Computed values

Within G0W0 from r²SCAN (with r²SCAN's spin-orbit coupling added), Be2Ge2SbAs3 (space group C2) is found to have a calculated spin-orbit-corrected G0W0 minimum direct gap of 1.37 eV and a calculated E_g,dir − E_g (G0W0+SOC) of 0.36 eV. SnSr3Se2S2 (space group P31) was studied in G0W0 from r²SCAN (with r²SCAN's spin-orbit coupling added), where its calculated spin-orbit-corrected G0W0 minimum direct gap equals 2.20 eV and its calculated E_g,dir − E_g (G0W0+SOC) equals 0.00 eV. Within G0W0 from r²SCAN (with r²SCAN's spin-orbit coupling added), AlBiB2O6 (space group C2/c) is found to have a calculated spin-orbit-corrected G0W0 minimum direct gap of 5.10 eV and a calculated E_g,dir − E_g (G0W0+SOC) of 0.14 eV. Within G0W0 from r²SCAN (with r²SCAN's spin-orbit coupling added), InZnSbTe (space group Pmn21) is found to have a calculated spin-orbit-corrected G0W0 minimum direct gap of 0.95 eV and a calculated E_g,dir − E_g (G0W0+SOC) of 0.00 eV. Within G0W0 from r²SCAN (with r²SCAN's spin-orbit coupling added), barium beryllium telluride (BaBeTe2) (space group I-42d) is found to have a calculated spin-orbit-corrected G0W0 minimum direct gap of 2.16 eV and a calculated E_g,dir − E_g (G0W0+SOC) of 0.00 eV. Within G0W0 from r²SCAN (with r²SCAN's spin-orbit coupling added), Zr3Ni3Sb4 (space group I-43d) is found to have a calculated spin-orbit-corrected G0W0 minimum direct gap of 0.93 eV and a calculated E_g,dir − E_g (G0W0+SOC) of 0.18 eV. Within G0W0 from r²SCAN (with r²SCAN's spin-orbit coupling added), Sr3GeSe3S (space group R3m) is found to have a calculated spin-orbit-corrected G0W0 minimum direct gap of 2.20 eV and a calculated E_g,dir − E_g (G0W0+SOC) of 0.00 eV. lithium magnesium tin selenide (Li2MgSn2Se4) (space group R3m) was studied in G0W0 from r²SCAN (with r²SCAN's spin-orbit coupling added), where its calculated spin-orbit-corrected G0W0 minimum direct gap equals 1.00 eV and its calculated E_g,dir − E_g (G0W0+SOC) equals 0.00 eV. lead titanium sulfide (Pb2TiS4) (space group Pbam) was studied in G0W0 from r²SCAN (with r²SCAN's spin-orbit coupling added), where its calculated spin-orbit-corrected G0W0 minimum direct gap equals 1.38 eV and its calculated E_g,dir − E_g (G0W0+SOC) equals 0.10 eV. Within G0W0 from r²SCAN (with r²SCAN's spin-orbit coupling added), cesium rubidium calcium hydride (CsRb2CaH5) (space group Immm) is found to have a calculated spin-orbit-corrected G0W0 minimum direct gap of 5.68 eV and a calculated E_g,dir − E_g (G0W0+SOC) of 0.00 eV. Within G0W0 from r²SCAN (with r²SCAN's spin-orbit coupling added), NiAs-type MgSe (space group P63/mmc) is found to have a calculated spin-orbit-corrected G0W0 minimum direct gap of 4.06 eV and a calculated E_g,dir − E_g (G0W0+SOC) of 0.04 eV. Within G0W0 from r²SCAN (with r²SCAN's spin-orbit coupling added), CdBeS2 (space group I-42d) is found to have a calculated spin-orbit-corrected G0W0 minimum direct gap of 3.99 eV and a calculated E_g,dir − E_g (G0W0+SOC) of 0.00 eV.